Simulation summary

Compound, Symmetry, System, Theory, Remark, Result
tetragonal TiPt12Sn3, #123, "substitutional gallium impurity at the tin site (site 1 of 2), on 1 of 6 sublattice sites", r2SCAN, -, a 3.983 Å; c-axis lattice parameter 15.97 Å; avg. dopant–NN distance (12 neighbors) 2.799 Å; lattice volume change on a per-atom basis -1.064 %
monoclinic SrWO4, #15, "substitutional calcium impurity at the strontium site, on 1 of 4 sublattice sites", HSE06, doubtful: it includes the strain energy of another functional's geometry, ΔE_sub 0.3 eV
hexagonal Au7Cu2, #189, "neutral copper vacancy, 27-atom host supercell, Au-rich regime", PBEsol, -, formation enthalpy 0.6 eV
orthorhombic CaNi2O5, #59, "(100) face, 8.9 Å thin film", HSE06, -, net magnetic moment μ 0.2 μB/atom
tetragonal Sr3BeN2O, #123, "neutral beryllium vacancy, 28-atom simulation cell", PBEsol, "doubtful: the moment doesn't fit the electron count, so bands are partly filled on this k-mesh", theoretical widest gap in the density of states around EF 0.881 eV; theoretical energy separation between the highest filled and lowest empty states 0.000 eV
trigonal ordered CaCu2Si0.5Ge0.5, #164, -, PET-OMAD-S (machine-learned potential), -, Voigt–Reuss–Hill shear modulus 40.07 GPa; VRH-averaged elastic modulus E 99.14 GPa; single-crystal elastic constant C11 181.6 GPa; single-crystal elastic constant C12 52.39 GPa; single-crystal elastic constant C13 16.33 GPa; single-crystal elastic constant C33 84.73 GPa
Au8Ge, I4/mmm, "(110) surface, 18.5 Å film", PBEsol, -, surface energy per unit area 1.1 J/m2
Zr2Ti3Ir, R-3m, "Ta substituting for Zr, 1 in 8", HSE06, -, N(E) within ~0.4 eV of EF 0.872 states/eV per atom
orthorhombic WIrRh2, #38, "neutral rhodium vacancy (site 3 of 3), supercell size: 32 atoms, reference: pure elements", PBEsol, -, formation enthalpy 2.5 eV
Zn3S2Se, P31m, "(10-10) surface, 5.8 Å film", HSE06, -, average nearest-neighbour interatomic distance 2.312 Å; slab thickness between the outermost nuclei 4.280 Å; separation of the closest pair of atoms 2.261 Å
Cs2Sb2Al2O7, P-3m1, "K substituting for Cs, 1 in 6", revM11, -, theoretical widest gap in the density of states around EF 9.809 eV; theoretical energy separation between the highest filled and lowest empty states 9.809 eV
monoclinic ordered SnS1.6Se0.4, #12, -, HSE12+SOC, -, theoretical direct band gap 2.001 eV
trigonal Ti2Ni3Si4, #164, "(11-20) face, 5.7 Å thin film", HSE12s, -, work function Φ 4.4 eV
Sr3Ga4, Immm, "(010) surface, 4.7 Å film", r2SCAN, -, work function Φ 2.0 eV
Ba3CaZn4Sn4, C2/m, -, PBEsol, doubtful: the cell and its end members may not have kept one structure, ΔH_mix relative to CaZnSn (P63mc) and BaZnSn (P63mc) 23.26 meV/atom
La2PdCuGe2, P-6m2, "(11-20) surface, 8.6 Å film", optB88-vdW, doubtful: it includes the strain energy of another functional's geometry, surface energy per unit area 1.4 J/m2
Hf2Ta4C5, C2/m, "B substituting for C (next to 6 Hf), 1 in 15", r2SCAN, -, a 6.023 Å; b lattice parameter 3.475 Å; c-axis lattice parameter 14.21 Å; avg. dopant–NN distance (6 neighbors) 2.399 Å; lattice volume change on a per-atom basis 0.768 %
hexagonal Co3NiCu2, #187, "(11-20) face, 4.9 Å thin film", PBEsol, -, net magnetic moment μ 0.9 μB/atom
Cs2TcBr4I2, I4/mmm, "(101) surface, 12.4 Å film", r2SCAN, -, work function Φ 5.2 eV
orthorhombic Li3BrI2, #44, -, MGGAC, -, theoretical energy gap 5.7 eV
tetragonal Mg4CuO5, #139, "substitutional gold impurity at the copper site, on 1 of 5 sublattice sites", r2SCAN, -, ΔE_sub 3.0 eV
tetragonal AgAl3, #129, "(100) face, 10.1 Å thin film", HSE06, doubtful: it includes the strain energy of another functional's geometry, surface energy per unit area 1.0 J/m2
orthorhombic BaY2NiO5, #71, "(100) face, 3.7 Å thin film", HISS, not the ground state, net magnetic moment μ 0.2 μB/atom
Hf2TiCrN4, I-4m2, "Fe substituting for Cr, 1 in 4", HSE06, doubtful, cell spin magnetic moment 12.99 Bohr magnetons
epsilon-Fe2N-type W2C, -, "substitutional gold impurity at the tungsten site, on 1 of 18 sublattice sites", PBEsol, -, ΔE_sub 2.6 eV
cubic Sr2RuH6, #225, -, LDA, doubtful: it includes the strain energy of another functional's geometry, heat of formation -0.7 eV/atom
monoclinic ZrS2I2, #12, "free-standing 2D crystal, 4 layers thick", HISS+SOC, -, ionization potential (IP) 6.8 eV
tetragonal Pd7CuAs2, #139, "(100) face, 7.9 Å thin film", optB88-vdW, doubtful: it includes the strain energy of another functional's geometry, surface energy per unit area 1.3 J/m2
Ca2Rh, I4/mcm, "(100) surface, 10.4 Å film", PBEsol, -, work function Φ 2.6 eV
ordered GaTe0.5Se0.25S0.25, -, free-standing 2D crystal, HSE06, -, ionization potential (IP) 6.0 eV
TaAu5, -, "(10-10)-oriented film, thickness ≈ 13 Å, indexed as {11-20} in the underlying hexagonal cell", LDA, -, work function Φ 5.4 eV
orthorhombic Ru4AlGe5, #38, -, SCAN, doubtful: it includes the strain energy of another functional's geometry, heat of formation -0.2 eV/atom